Simulation summary

Q: What does DFT-r2SCAN give for Pd6AuGe [P4/mmm]?
A: The Pd 4d contribution to N(E_F) in states per eV per Pd atom is 0.70, the Au 5d contribution to N(E_F) in states per eV per Au atom is 0.25, the Ge 4s contribution to N(E_F) in states per eV per Ge atom is 0.19 and the Ge 4p contribution to N(E_F) in states per eV per Ge atom is 0.25.

Q: What does DFT-r2SCAN give for ZnSi2P3 [Imm2]?
A: The E_form is -0.2 eV per atom.

Q: What does DFT-r2SCAN give for RhY2Se [Cmcm] (remark: metallic, and in good metals electrons carry most of the heat)?
A: The Pugh's ratio B/G is 2.29, the longitudinal speed of sound is 4.57 km s⁻¹, the transverse speed of sound is 2.40 km s⁻¹, the average sound speed v_avg is 2.68 km s⁻¹, the Debye temperature θ_D is 281 K and the minimum lattice contribution to the thermal conductivity is 0.65 W m⁻¹ K⁻¹.

Q: What does DFT-r2SCAN give for Mn2AuGe2 [Pmma]?
A: The normalized volume derivative of the magnetic moment, (V/M)(dM/dV) is 0.93 and the hydrostatic bulk modulus is 85.3 GPa.

Q: What does DFT-r2SCAN give for RbSrCO3F [P-6m2]?
A: The VB1–VB2 splitting is 1.17 eV.

Q: What does r2SCAN+rVV10 shifted to the HSE06 gap give for Sn2NpTlCl8 [P-1]?
A: The absorption threshold for vertical transitions at α = 1 μm⁻¹ is 3.81 eV, the calculated absorption onset energy minus bandgap is 0.53 eV, the absorption threshold for vertical transitions at α = 10 μm⁻¹ is 5.01 eV, the coefficient of direct absorption for 589 nm light is 0.00 per μm and the photovoltaic efficiency limit of a 0.5 μm film from direct optical transitions is 0.9 %.

Q: What does DFT-r2SCAN give for BaIr2Zn2B [P4/mmm]?
A: The reflectance at 450 nm is 43 %, the reflectance at 550 nm is 41 %, the reflectance at 633 nm is 40 % and the reflectance at 650 nm is 39 %.

Task: estimate the DFT-r2SCAN result for BaCu3P3 [Pm-3n].
Answer: reflectance at 450 nm 12 %, reflectance at 550 nm 66 %, reflectance at 633 nm 74 % and reflectance at 650 nm 73 %

Q: What does DFT-r2SCAN give for Ba2CaCu2HgO6 [P4/mmm]?
A: The electron effective mass m* is 0.92 m_e.

Q: What does DFT-r2SCAN give for Fe2SbTe3 [Pm]?
A: The Fe 3d contribution to N(E_F) in states per eV per Fe atom is 0.18, the Sb 5s contribution to N(E_F) in states per eV per Sb atom is 0.023, the Sb 5p contribution to N(E_F) in states per eV per Sb atom is 0.060, the Te 5s contribution to N(E_F) in states per eV per Te atom is 0.006 and the Te 5p contribution to N(E_F) in states per eV per Te atom is 0.045.

Task: estimate the DFT-r2SCAN result for Sr2Al3Ge4 [Cmce].
Answer: average Bader charge of Sr 1.32 e, average Bader charge of Al 1.28 e and average Bader charge of Ge -1.62 e

Task: estimate the DFT-r2SCAN result for Ga5Co6Nb [Cmmm].
Answer: resistivity–mean free path product along the worst axis 58.2 ×10⁻¹⁶ Ω m²

Q: What does DFT-r2SCAN give for TaSc2BiO8 [Cmmm]?
A: The m*_DOS (electrons) is 0.54 m_e, the N_c at room temperature is 9.9e+18 cm⁻³, the ΔE to next CB is 3.58 eV, the effective mass of a hole (m*_h) is 2.0 m_e, the m*_DOS,h is 1.9 m_e and the N_V (300 K) is 6.6e+19 cm⁻³.

Q: What does r2SCAN shifted to the HSE06 gap give for Cd3O2S [Cc]?
A: The RI at 589 nm (along c) is 2.27, the refractive index along a* (λ = 589 nm) is 2.36 and the n_b(589 nm) is 2.37.

Q: What does r2SCAN+rVV10 give for AgRbI2 [Cmcm]?
A: The m*_DOS (electrons) is 0.32 m_e, the N_c at room temperature is 4.4e+18 cm⁻³, the ΔE to next CB is 1.27 eV, the effective mass of a hole (m*_h) is 1.2 m_e, the m*_DOS,h is 3.5 m_e and the N_V (300 K) is 1.7e+20 cm⁻³.

Task: estimate the DFT-r2SCAN result for AgY3 [Pnma].
Answer: unscreened Drude plasma energy 1.35 eV, lowest plasmon energy 11.77 eV, localised surface plasmon Q factor (−ε_1/ε_2) for 633 nm light 0.17, solar absorptance of an opaque sample 44 %, fraction of daylight transmitted by a 10-nm-thick film 26 % and width of the energy range where the principal components of Re ε differ in sign 0.00 eV

Task: estimate the DFT-r2SCAN result for Zn3Ni2La [P6/mmm].
Answer: real relative permittivity (n² − k²) at 633 nm -3.9 and Im(ε) at 633 nm 12

Q: What does r2SCAN+rVV10 give for C11H12N2O4S [P-1]?
A: The average Bader charge of C is 0.30 e, the average Bader charge of H is 0.07 e, the average Bader charge of O is -1.28 e, the average Bader charge of N is -1.39 e and the average Bader charge of S is 3.79 e.

Task: estimate the r2SCAN+U result for Al2MnLi3O6 [P-1].
Answer: average Bader charge of Li 0.90 e, average Bader charge of Mn 1.78 e, average Bader charge of Al 2.57 e and average Bader charge of O -1.60 e

Task: estimate the r2SCAN+SOC result for C15H9NO4S [P-1].
Answer: r2SCAN band gap with spin-orbit coupling 2.46 eV

Q: What does DFT-r2SCAN give for SnGaAu6 [R-3]?
A: The mean imaginary dielectric constant ε₂ due to interband transitions at wavelengths of 800 to 2500 nm is 52.

Q: What does DFT-r2SCAN give for PtPb2F8 [C2/m]?
A: The shortest Pt–F bond length is 1.94 angstrom and the shortest Pb–F bond length is 2.35 angstrom.

Q: What does r2SCAN+U give for CrMgAgCl6 [P-31c]?
A: The mean atomic volume is 22 Å³/atom.

Q: What does DFT-r2SCAN give for InAuPt4 [P21/m]?
A: The L* (CIELAB colour) is 83, the CIELAB a* (+ red, − green) is 1, the b* (CIELAB color) is 4 and the CIELAB chroma C* is 5.

Task: estimate the r2SCAN+rVV10 result for ScCuCs2Br6 [Fm-3m].
Answer: VB1–VB2 splitting 0.00 eV

Q: What does DFT-r2SCAN give for Na2CaGe [Pmmn]?
A: The d_NN(Na–Na) is 2.91 angstrom and the shortest Ca–Ge bond length is 3.15 angstrom.

Q: What does DFT-r2SCAN give for AlZnY [P-6m2]?
A: The Y 4d contribution to N(E_F) in states per eV per Y atom is 1.29, the Zn 3d contribution to N(E_F) in states per eV per Zn atom is 0.019 and the Al 3p contribution to N(E_F) in states per eV per Al atom is 0.29.

Q: What does r2SCAN+rVV10 shifted to the HSE06 gap give for TiLi3NaSe4 [P-43m]?
A: The long-wavelength limit of the optical refractive index n_∞ is 2.08, the optical dielectric constant is 4.35, the n(589 nm) is 2.21, the Abbe number V_d is 11, the absorption threshold for vertical transitions at α = 1 μm⁻¹ is 3.52 eV and the calculated absorption onset energy minus bandgap is 0.37 eV.

Task: estimate the r2SCAN+SOC result for h-boron nitride.
Answer: energy separation of the spin-split valence bands 0.00 meV, k-linear spin-splitting coefficient of the valence band 0.00 eV Å, spin splitting Δ_CB 0.00 meV and SOC-induced spin-splitting parameter α (conduction band) 0.00 eV Å

Q: What does DFT-r2SCAN give for Hf4Ga3Al [Pmm2]?
A: The elastic stiffness C44 is 71.1 GPa, the elastic stiffness C55 is 60.4 GPa and the elastic stiffness C66 is 143 GPa.

Task: estimate the DFT-r2SCAN result for LaPt2Ge3 [I4/mmm].
Answer: occupation n_5d per La atom 2.2, centroid of the occupied La 5d PDOS (E_F = 0) -2.79 eV, occupation n_4f per La atom 0.2, centroid of the occupied La 4f PDOS (E_F = 0) -2.16 eV, occupation n_5d per Pt atom 8.9 and centroid of the occupied Pt 5d PDOS (E_F = 0) -3.91 eV

Q: What does r2SCAN+rVV10 give for C7H15NaO7Te [P21]?
A: The B_0 is 19 GPa.